Calculated properties

formula & space group & theory & theoretical density [g/cm3] & avg. NN distance r$_{NN}$ [Å] & cell parameter a [Å] & average Cu-site bond length (12 nearest neighbors) [Å] \\
\hline
Cu$_3$Ta & Fm$\bar{3}$m & r2SCAN & 11.86 & 2.566 & 5.927 & 2.699 \\